First-principles data

When NaBiO2 (space group P2/c) is calculated with r2SCAN, the formation energy is -1.5 eV/atom.
We ran r2SCAN on CaMgGe (calcium magnesium germanide) (space group #129) and found that its formation energy is -0.6 eV/atom.
When intermetallic Mn₄Pd₇Pt (space group #2) is calculated with r2SCAN, the formation energy is -0.4 eV/atom.
We ran r2SCAN on MgTi2CoIr2Al2 (space group P-4m2) and found that its formation energy is -0.8 eV/atom.
When K₅LiGe₂O₇ (space group #14) is calculated with r2SCAN, the formation energy is -1.9 eV/atom.
When intermetallic Ni₂IrCu (space group #123) is calculated with r2SCAN, the formation energy is 0.1 eV/atom.
We ran r2SCAN on Ti₈IrSi₂ (titanium iridium silicide) (space group #12) and found that its formation energy is -0.5 eV/atom.
In the lab, FePO4 (phase not stated) shows a formation enthalpy of -299.6 kcal/mol (298 K). When FePO4 (space group Pbca) is calculated with r2SCAN+U, the formation energy is -2.2 eV/atom.
We ran r2SCAN on Na3Cm2(BO3)3 (space group Amm2) and found that its formation energy is -2.8 eV/atom.
We ran r2SCAN on MoNi12Al3 (space group P4/mmm) and found that its formation energy is -0.3 eV/atom.
When CsSrPuCl₆ (cesium strontium plutonium chloride) (space group #163) is calculated with r2SCAN+rVV10, the formation energy is -2.6 eV/atom.
We ran r2SCAN on intermetallic NiPt₃Zn (space group #12) and found that its formation energy is -0.3 eV/atom.